[PET-OMat-S (machine-learned potential)] InB5P6 [R3]: elastic constant C44 = 93.61 GPa, Poisson's ratio (Hill average) = 0.183, Vickers hardness (empirical estimate) = 15.40 GPa, longitudinal speed of sound in a polycrystal = 8.565 km/s, transverse speed of sound in a polycrystal = 5.336 km/s, elastic Debye temperature = 731.6 K
[PET-MAD-S 1.6 (machine-learned potential)] CsRbMg2Sb2 [P4mm]: elastic constant C44 = 9.92 GPa, Poisson's ratio (Hill average) = 0.227, longitudinal speed of sound in a polycrystal = 3.077 km/s, transverse speed of sound in a polycrystal = 1.829 km/s, elastic Debye temperature = 183.9 K
[PBEsol] KLi2Sb [Fm-3m]: elastic constant C44 = 13.59 GPa, Poisson's ratio (Hill average) = 0.236, longitudinal speed of sound in a polycrystal = 3.935 km/s, transverse speed of sound in a polycrystal = 2.312 km/s, elastic Debye temperature = 269.9 K
[PET-OMAD-S (machine-learned potential)] InPSr [P3m1]: elastic constant C44 = 31.63 GPa, Poisson's ratio (Hill average) = 0.218, longitudinal speed of sound in a polycrystal = 4.087 km/s, transverse speed of sound in a polycrystal = 2.453 km/s, elastic Debye temperature = 267.9 K
[PET-OMAD-S+D3(BJ) (machine-learned potential)] In2N5Sc2Y [R-3m]: elastic constant C44 = 91.98 GPa, Poisson's ratio (Hill average) = 0.261, longitudinal speed of sound in a polycrystal = 7.109 km/s, transverse speed of sound in a polycrystal = 4.044 km/s, elastic Debye temperature = 584.1 K
[PET-OMat-S (machine-learned potential)] NiTa2V3 [R-3m]: elastic constant C44 = 74.85 GPa, Poisson's ratio (Hill average) = 0.333, longitudinal speed of sound in a polycrystal = 5.071 km/s, transverse speed of sound in a polycrystal = 2.537 km/s, elastic Debye temperature = 346.7 K
[SevenNet-0 (machine-learned potential)] MgOScY2 [P4/mmm]: elastic constant C44 = 36.54 GPa, Poisson's ratio (Hill average) = 0.292, longitudinal speed of sound in a polycrystal = 5.608 km/s, transverse speed of sound in a polycrystal = 3.040 km/s, elastic Debye temperature = 366.2 K
[HSE06] Cu3V [Pm-3m]: elastic constant C44 = 61.09 GPa, largest spin moment on one atom = 2.766 μB, Poisson's ratio (Hill average) = 0.323, longitudinal speed of sound in a polycrystal = 4.799 km/s, transverse speed of sound in a polycrystal = 2.455 km/s, elastic Debye temperature = 345.7 K
[SevenNet-l3i5 (machine-learned potential)] Cd2Sb4SiSn [I-4]: elastic constant C44 = 12.54 GPa, Poisson's ratio (Hill average) = 0.371, longitudinal speed of sound in a polycrystal = 3.161 km/s, transverse speed of sound in a polycrystal = 1.432 km/s, elastic Debye temperature = 148.3 K
[PET-MAD-S 1.6 (machine-learned potential)] NbSbW2 [P42/mmc]: elastic constant C44 = 67.24 GPa, Poisson's ratio (Hill average) = 0.310, longitudinal speed of sound in a polycrystal = 4.894 km/s, transverse speed of sound in a polycrystal = 2.568 km/s, elastic Debye temperature = 332.0 K
[PET-MAD-S 1.6 (machine-learned potential)] BeHg2SSe2 [P3m1]: elastic constant C44 = 16.66 GPa, Poisson's ratio (Hill average) = 0.387, longitudinal speed of sound in a polycrystal = 3.226 km/s, transverse speed of sound in a polycrystal = 1.385 km/s, elastic Debye temperature = 161.4 K
[PET-OMAD-S (machine-learned potential)] Ag2CdSiTe4 [I-42m]: elastic constant C44 = 19.30 GPa, Poisson's ratio (Hill average) = 0.348, longitudinal speed of sound in a polycrystal = 3.342 km/s, transverse speed of sound in a polycrystal = 1.611 km/s, elastic Debye temperature = 172.2 K